We ran DFT (r2SCAN) on HfZr2N4 (Pnma, No. 62) and found that its energy of formation is -1.75 eV per atom. We ran DFT (r2SCAN) on ZnIn2GeN4 (R3m) and found that its volume is 12.2 Å³ per atom. We ran a learned potential, on a structure that the potential relaxed and DFT didn't on Lu4Co4Tl3Ga (Pmm2, No. 25) and found that its volume by a learned potential, on a structure that it relaxed and DFT didn't is 19.28 Å³ per atom, its formation energy by a learned potential, on a structure that it relaxed and DFT didn't is -0.320 eV per atom and its energy above rivals by a learned potential, on a structure that it relaxed and DFT didn't is 36 meV per atom. When GaSn2Sb (Pmm2, No. 25) is calculated with r²SCAN+rVV10, the volume is 31.7 Å³ per atom. When CaAc2AgAs3 (R3m) is calculated with r²SCAN+rVV10, the density is 6.72 g/cm³, the energy above competing phases is 58 meV/atom and the cohesive energy is 4.52 eV/atom. We ran DFT (r2SCAN) on LaFe2GeC (Cmcm, No. 63) and found that its bulk modulus is 107 GPa. We ran DFT (r2SCAN) on Sr2MgMn2P2O2 (I-4m2, No. 119) and found that its volume is 17.3 Å³ per atom. When C2A (Ima2, No. 46) is calculated with DFT (r2SCAN), the bulk modulus is 155 GPa. When V3In2Sn5 (Amm2, No. 38) is calculated with DFT (r2SCAN), the net moment is 0.00 μB per atom. We ran DFT (r2SCAN) on CaPtH6 (F-43m, No. 216) and found that its volume is 11.2 Å³ per atom. When Mn3Te4 (P-43m, No. 215) is calculated with DFT (r2SCAN), the density is 4.93 g/cm³, the energy above competing phases is 150 meV/atom, the cohesive energy is 3.05 eV/atom and the states at Fermi level is 0.43 per eV per atom. We ran r²SCAN+U on BaU2O6 (Pbcn) and found that its bulk modulus is 77 GPa.